Simulation summary

Formula & Symmetry & Case & Method & Remark & Result \\
\hline
Nb2N & P-31m & H migration by the interstitial mechanism, no tunneling, in the fastest direction, within the (001) plane, under 1 bar of H2, as if the solution stayed dilute and no compound formed & r²SCAN+rVV10 + harmonic transition-state theory on rescaled r²SCAN geometries and vibrations & not checked against measurements; reaching this path from the most stable site may cost more & log10 permeability in atoms/(m·s) at 100 °C 12.3; log10 permeability in atoms/(m·s) at 400 °C 15.2; log10 permeability in atoms/(m·s) at 800 °C 16.5 \\
W & Pm-3n & F migration by the interstitial mechanism, under 1 bar of F2, as if the solution stayed dilute and no compound formed & PBEsol + harmonic transition-state theory on rescaled r²SCAN geometries and vibrations & not checked against measurements & log10 permeability in atoms/(m·s) at 100 °C -18.8; log10 permeability in atoms/(m·s) at 400 °C -2.6; log10 permeability in atoms/(m·s) at 800 °C 5.0 \\
cubic cobalt aluminide & Pm$\bar{3}$m & interstitial O (O$_{\mathrm{i}}$) diffusion, under 1 bar of O2, as if the solution stayed dilute and no compound formed & RPBE + harmonic transition-state theory on rescaled r²SCAN geometries and vibrations & not checked against measurements; run without spin, though r2SCAN would give the crystal moments; the barrier differs much at the rougher settings that chose the path & log10 permeability in atoms/(m·s) at 100 °C 8.6; log10 permeability in atoms/(m·s) at 400 °C 12.6; log10 permeability in atoms/(m·s) at 800 °C 14.6 \\
RuAl & Pm-3m & H migration by the interstitial mechanism, no tunneling, under 1 bar of H2, as if the solution stayed dilute and no compound formed & RPBE + harmonic transition-state theory on rescaled r²SCAN geometries and vibrations & not checked against measurements & log10 permeability in atoms/(m·s) at 100 °C 9.9; log10 permeability in atoms/(m·s) at 400 °C 14.1; log10 permeability in atoms/(m·s) at 800 °C 16.1 \\
hexagonal ruthenium & P6$_3$/mmc & interstitial N (N$_{\mathrm{i}}$) diffusion, in the fastest direction, along [001], under 1 bar each of NH3 and H2, as if the solution stayed dilute and no compound formed & r²SCAN + harmonic transition-state theory & this method missed its lab check on diffusivities & log10 permeability in atoms/(m·s) at 100 °C -23.8; log10 permeability in atoms/(m·s) at 400 °C -2.7; log10 permeability in atoms/(m·s) at 800 °C 7.3 \\
HfC & Fm-3m & H migration by the interstitial mechanism, no tunneling, under 1 bar of H2, as if the solution stayed dilute and no compound formed & PBEsol + harmonic transition-state theory on rescaled r²SCAN geometries and vibrations & not checked against measurements & log10 permeability in atoms/(m·s) at 100 °C 2.4; log10 permeability in atoms/(m·s) at 400 °C 9.7; log10 permeability in atoms/(m·s) at 800 °C 13.2 \\
tetragonal TiAlN$_2$ & I4$_1$/amd & interstitial O (O$_{\mathrm{i}}$) diffusion, at rest O takes a site of N and pushes that atom out, in the fastest direction, within the (001) plane, under 1 bar of O2, as if the solution stayed dilute and no compound formed & PBEsol + harmonic transition-state theory on rescaled r²SCAN geometries and vibrations & not checked against measurements & log10 permeability in atoms/(m·s) at 100 °C -22.9; log10 permeability in atoms/(m·s) at 400 °C -4.7; log10 permeability in atoms/(m·s) at 800 °C 3.7 \\
tetragonal titanium aluminide & P4/mmm & interstitial F (F$_{\mathrm{i}}$) diffusion, in the fastest direction, along [001], under 1 bar of F2, as if the solution stayed dilute and no compound formed & RPBE + harmonic transition-state theory on rescaled r²SCAN geometries and vibrations & not checked against measurements; run without spin, though r2SCAN would give the crystal moments; beyond the dilute limit, so only a formal value & log10 permeability in atoms/(m·s) at 100 °C 30.3; log10 permeability in atoms/(m·s) at 400 °C 25.0; log10 permeability in atoms/(m·s) at 800 °C 22.6 \\
tetragonal copper dialuminide & I4/mcm & interstitial B (B$_{\mathrm{i}}$) diffusion, in the fastest direction, along [001], under 1 bar each of B2H6 and H2, as if the solution stayed dilute and no compound formed & r²SCAN+rVV10 + harmonic transition-state theory on rescaled r²SCAN geometries and vibrations & not checked against measurements; beyond the dilute limit, so only a formal value & log10 permeability in atoms/(m·s) at 400 °C 18.1; log10 permeability in atoms/(m·s) at 800 °C 21.7 \\
cubic zirconium nitride & Fm$\bar{3}$m & interstitial Cl (Cl$_{\mathrm{i}}$) diffusion, at rest Cl takes a site of N and pushes that atom out, under 1 bar each of HCl and H2, as if the solution stayed dilute and no compound formed & r²SCAN + harmonic transition-state theory & not checked against measurements; the small cell strains the interstitial, raising its energy; the small cell strains the saddle, raising its energy & log10 permeability in atoms/(m·s) at 100 °C -112.5; log10 permeability in atoms/(m·s) at 400 °C -54.8; log10 permeability in atoms/(m·s) at 800 °C -27.9 \\
orthorhombic iridium monosilicide & Pnma & interstitial N (N$_{\mathrm{i}}$) diffusion, in the fastest direction, along [010], under 1 bar each of NH3 and H2, as if the solution stayed dilute and no compound formed & r²SCAN + harmonic transition-state theory & not checked against measurements; reaching this path from the most stable site may cost more & log10 permeability in atoms/(m·s) at 100 °C -26.1; log10 permeability in atoms/(m·s) at 400 °C -4.1; log10 permeability in atoms/(m·s) at 800 °C 6.3 \\
AuAl2 & Fm-3m & O migration by the interstitial mechanism, under 1 bar each of H2O and H2, as if the solution stayed dilute and no compound formed & RPBE + harmonic transition-state theory on rescaled r²SCAN geometries and vibrations & not checked against measurements & log10 permeability in atoms/(m·s) at 100 °C 7.2; log10 permeability in atoms/(m·s) at 400 °C 13.2; log10 permeability in atoms/(m·s) at 800 °C 16.1 \\
cubic iridium & Fm$\bar{3}$m & interstitial O (O$_{\mathrm{i}}$) diffusion, under 1 bar of O2, as if the solution stayed dilute and no compound formed & RPBE + harmonic transition-state theory on rescaled r²SCAN geometries and vibrations & the same calculation in r2SCAN missed its lab check on diffusivities & log10 permeability in atoms/(m·s) at 100 °C -47.4; log10 permeability in atoms/(m·s) at 400 °C -18.3; log10 permeability in atoms/(m·s) at 800 °C -4.8 \\
orthorhombic titanium monosilicide & Pnma & interstitial N (N$_{\mathrm{i}}$) diffusion, in the fastest direction, along [010], under 1 bar of N2, as if the solution stayed dilute and no compound formed & r²SCAN + harmonic transition-state theory & not checked against measurements & log10 permeability in atoms/(m·s) at 100 °C -2.5; log10 permeability in atoms/(m·s) at 400 °C 6.6; log10 permeability in atoms/(m·s) at 800 °C 10.9 \\
orthorhombic titanium disilicide & Fddd & interstitial Br (Br$_{\mathrm{i}}$) diffusion, at rest Br takes a site of Si and pushes that atom out, with a the shortest axis and c the longest, in the fastest direction, along [001], under 1 bar of Br2, as if the solution stayed dilute and no compound formed & r²SCAN + harmonic transition-state theory & not checked against measurements; the small cell strains the saddle, raising its energy & log10 permeability in atoms/(m·s) at 100 °C -68.5; log10 permeability in atoms/(m·s) at 400 °C -30.3; log10 permeability in atoms/(m·s) at 800 °C -12.5 \\
orthorhombic dinickel silicide & Pnma & interstitial O (O$_{\mathrm{i}}$) diffusion, in the fastest direction, along [010], under 1 bar of O2, as if the solution stayed dilute and no compound formed & r²SCAN+rVV10 + harmonic transition-state theory on rescaled r²SCAN geometries and vibrations & not checked against measurements & log10 permeability in atoms/(m·s) at 100 °C 2.8; log10 permeability in atoms/(m·s) at 400 °C 9.2; log10 permeability in atoms/(m·s) at 800 °C 12.3 \\